We ran optB88-vdW on RhBiSe (P213) (at 3 GPa) and found that its calculated E_gap is 0.27 eV. When SiS₂ (P4₂/nmc, no. 137) is calculated with AFQMC, the atomisation energy per atom is 4.304 eV atom⁻¹. Experimentally, SiS2 (Ibam) has a cohesive energy of 4.21 eV per atom (heats of formation).